fluorinated monoclinic HfO2(-111), with 18.3 F per nm², reaction Hf(OCH3)2* + 2 F* → Hf vacancy + HfF2(OCH3)2(g) at a top Hf atom (originally bonded to 6 F; already out on the surface, 6.3 Å from its lattice site), in a rebuilt form of the surface, 1.31 nm² cell | rev-vdW-DF2//r2SCAN+rVV10 (remark: not checked against measurements; includes a rearrangement of the surface; the surface has many rebuilt forms, and lower ones may exist; the surface is metastable, as it has a lower form) | energy change on desorption of the etch product 2.32 eV
amorphous form of ZrF4, reaction ZrI2* + 2 F* → Zr vacancy + ZrF2I2(g) at a top Zr atom (originally bonded to 6 F), 1.39 nm² cell | ωB97M-V//r2SCAN+rVV10 (remark: not checked against measurements; one site of one small amorphous model) | energy change on desorption of the etch product 2.50 eV
(01-12) GaF3 with one additional GaF3 unit, reaction Ga(C2H5)3* → Ga(C2H5)3(g) at the added Ga atom (originally bonded to 6 F), 2.01 nm² cell | r2SCAN+rVV10 (remark: not checked against measurements; a state may be metastable) | energy change on desorption of the etch product 2.41 eV